Within PBE+U, V2SbO6 (space group P42nm) is found to have a net magnetic moment μ of 0.33 μB/atom. Within r²SCAN, Cs3CoBr5 (cesium cobalt bromide) (space group No. 140) is found to have a net magnetic moment μ of 0.33 μB/atom. NbMnC (niobium manganese carbide) (space group No. 119) was studied in PBE, where its net magnetic moment μ equals 0.71 μB/atom. Within AM05+U, WTi3O8 (tungsten titanium oxide) (space group No. 12) is found to have a net magnetic moment μ of 0.13 μB/atom. Within PBE+U, KNiMo2O8 (potassium nickel molybdenum oxide) (space group No. 164) is found to have a net magnetic moment μ of 0.08 μB/atom. intermetallic Sc4Mn3Ga16 (space group No. 123) was studied in PBE, where its net magnetic moment μ equals 0.25 μB/atom. CuFe5Se6 (copper iron selenide) (space group No. 164) (-3% [11-20] uniaxial strain) was studied in RPBE, where its net magnetic moment μ equals 0.59 μB/atom. intermetallic TiV (space group No. 65) (fixed TiNb cell) was studied in LDA, where its net magnetic moment μ equals 0.00 μB/atom. Within PBE+U, CaCr2Ga2O7 (space group C2/c) is found to have a net magnetic moment μ of 0.50 μB/atom. Within PBE, BaCaV2O6 (space group P4/mmm) (spins alternating (001) planes) (remark: doubtful) is found to have a net magnetic moment μ of 0.00 μB/atom. Within r²SCAN, intermetallic IrCo2 (space group No. 164) (-2.4% [0001] uniaxial strain) (remark: not the ground state) is found to have a net magnetic moment μ of 1.43 μB/atom. TiCrO4 (titanium chromium oxide) (space group No. 31) was studied in HSE06, where its net magnetic moment μ equals 0.33 μB/atom. GdCuPt6O8 (space group Pm-3) was studied in PBE+U, where its net magnetic moment μ equals 0.44 μB/atom. Within PBE, InFeO3 (space group Pm-3m) is found to have a net magnetic moment μ of 0.55 μB/atom. Within r²SCAN, AgVF5 (space group Pnma) is found to have a net magnetic moment μ of 0.00 μB/atom. Within HSE06, a two-dimensional structure of CdMnCl4 (cadmium manganese chloride) (uniaxial strain of +1% in the sheet plane, transverse to the shortest primitive vector) is found to have a net magnetic moment μ of 0.83 μB/atom.